r2SCAN+rVV10 predicts that the reaction Si-O + HCl → Si-Cl + H-O of one molecule with one Si-O bond in carbon-doped oxide (SiCOH) with one CH3 per Si (amorphous Si22C22O33H66 model) (single typical site: bond length 1.61 Å, Si under attack with 3 O and 1 C neighbors, departing O with 2 Si neighbors and a bond angle of 149°) (remark: this method missed its lab check on reaction energies; the glass is a bond-switching model) has a ΔG of reaction at 25 °C, 1 bar per gas of 0.98 eV, a ΔG of reaction at 400 °C, 1 bar per gas of 1.54 eV and a ΔG of reaction at 900 °C, 1 bar per gas of 2.25 eV.

r2SCAN+rVV10 predicts that the reaction P-O + H2 → P-H + H-O of one molecule with one P-O bond in P2O5-SiO2 glass with an atomic ratio Si:P of 8:1 (model composition Si32P4O74) (one typical bond, r = 1.59 Å, θ(P–O–P) = 133°, nearest neighbors of attacked P: 4 O, of leaving O: 2 P) (remark: this method missed its lab check on reaction energies; the glass is a bond-switching model) has a ΔG of reaction at 25 °C, 1 bar per gas of 1.20 eV, a ΔG of reaction at 400 °C, 1 bar per gas of 1.71 eV and a ΔG of reaction at 900 °C, 1 bar per gas of 2.41 eV.

r2SCAN+rVV10 predicts that the reaction Si-O + H2 → Si-H + H-O of one molecule with one Si-O bond in a-HfSiO4 (at one 1.59 Å bond of the attacked SiO4 unit, selected for low transition-state energy, the leaving O bridging 1 Si and 1 Hf at an angle of 103°) (remark: this method missed its lab check on reaction energies; a learned potential made the glass; other bonds change too; the search is unsure in glasses with a metal; the attacked bond doesn't fully break) has a ΔG of reaction at 25 °C, 1 bar per gas of 1.09 eV, a ΔG of reaction at 400 °C, 1 bar per gas of 1.58 eV and a ΔG of reaction at 900 °C, 1 bar per gas of 2.23 eV.

r2SCAN+rVV10 predicts that the reaction Si-O + HF → Si-F + H-O of one molecule with one Si-O bond in a-Al2SiO5 (one typical scissile bond of 1.64 Å, first coordination shell of the attacked Si: 4 O, of the leaving O: 1 Si and 1 Al subtending 129°) (remark: this method missed its lab check on reaction energies; a learned potential made the glass; the search is unsure in glasses with a metal; the molecule splits at another bond first) has a ΔG of reaction at 25 °C, 1 bar per gas of 0.68 eV, a ΔG of reaction at 400 °C, 1 bar per gas of 1.28 eV and a ΔG of reaction at 900 °C, 1 bar per gas of 2.06 eV.